DFT results

| Compound | Symmetry | Case | Functional | Result | experimental value |
|---|---|---|---|---|---|
| Si2GeSn | P2/m | (100) surface, 6.7 Å film, hydrogen-capped | r²SCAN+rVV10 | electron affinity 3.89 eV | - |
| Zn2Ge2Sb3P | C2 | - | PET-OMat-S (machine-learned potential) | bulk modulus 50 GPa | - |
| hcp gold | - | (11-20) surface, d_slab = 5.7 Å | HSE03 | work function 4.97 eV | Au (Fm-3m): work function 5.3 eV (approximate) |
| NiCo3 | P63/mmc | - | HISS | computed band gap 0.00 eV | - |